Simulation summary

| Formula | Space group | System | Functional | Remark | Result |
|---|---|---|---|---|---|
| bixbyite In₂O₃ | #206 | aluminum–molybdenum defect pair (Al_In–Mo_In), charge +3, C1 symmetry, local vibrational mode: the highest of 3 found about its light atoms, mostly of atoms other than the defect's Al | PBEsol at r²SCAN's lattice | its lab check passed, but had no case like this; the structure may be metastable in r2SCAN; further local modes may be missing; may lie within the host's longitudinal optical band | ν_harm 608 1/cm |
| α-quartz SiO₂(0001) with a geminal silanol density of 9.7 nm⁻² | - | band of the Si-O stretch of OH bonded to Si (the lower in wavenumber of 2 such; one mode per cell) at the reacting site after the step O-H* + SiMe3(NMe2) → O-SiMe3* + HNMe2, cell area 1.4 nm² | rev-vdW-DF2 | such values missed their lab check in r2SCAN+rVV10; the product may have lower forms; less sure, as it couples to atoms that were held | ν̃_harm 926 1/cm |
| OH-terminated amorphous InGaZnO₄ (6.9 OH nm⁻²) | - | band of the Zn-O stretch of O bonded to two Ga and two Zn (mixed with the Zn-C stretch of CH2 bonded to C and Zn; one mode per cell) at the reacting site after the step O-H* + ZnEt2 → O-ZnEt* + C2H6, cell area 1.2 nm² | PBEsol | such values missed their lab check in r2SCAN+rVV10; one small patch, and a learned potential made the glass; the product may have lower forms | ν̃_harm 561 1/cm |
| monoclinic HfO2 | P21/c | Si on Hf's site next to W on Hf's site, charge 0, C1 symmetry, local vibrational mode: the 2nd highest of 2, mainly a stretch of O-Si | r2SCAN | its lab check passed, but had no case like this; may lie within the host's longitudinal optical band | ν_harm 859 1/cm; harmonic wavenumber for ²⁸Si → ³⁰Si isotopic substitution at the Si atom of the defect 852 1/cm; ¹⁸O-labelled mode wavenumber in the harmonic approximation (label replacing one ¹⁶O at 1.66 Å from the Si of the defect) 832 1/cm |
| Ir(111), with a quarter layer of O in fcc hollows (2×2) | - | band of the umbrella of CH3 bonded to Pt (the lower in wavenumber of 2 such; 2 modes per cell) at the reacting site after the step Pt(MeCp)Me3 → C9H15Pt* + H* (Pt(MeCp)Me3 dissociates at a C-H bond of the ring's methyl), 1.0 nm² cell | PBEsol | such values missed their lab check in r2SCAN+rVV10; the product may have lower forms | intensity-weighted mean harmonic frequency 1184 1/cm |
| alpha-quartz GeO2 | P3121 | Si on Ge's site next to Si on Ge's site, charge 0, C1 symmetry, local vibrational mode: the 10th highest of 16, in a phonon gap | r2SCAN | its lab check passed, but had no case like this | ν_harm 653 1/cm; mode wavenumber in the harmonic approximation when both Si atoms in the defect are ³⁰Si rather than ²⁸Si 645 1/cm |
| Si | - | tin–carbon defect pair (Sn_Si–Cᵢ), charge -1, Cs symmetry, local vibrational mode: the highest of 4 found about its light atoms | HSE06 at r²SCAN's lattice | the defect has a further local mode, which wasn't calculated | harmonic wavenumber for a supercell of 64 lattice sites with single-k-point sampling 1063 1/cm |
| Ge | - | fluorine–oxygen defect pair (Fᵢ–Oᵢ), at the measured lattice, charge +1, Cs symmetry, local vibrational mode: the 2nd highest of 4 | RPBE | - | harmonic wavenumber for a supercell of 64 lattice sites with single-k-point sampling 525 1/cm |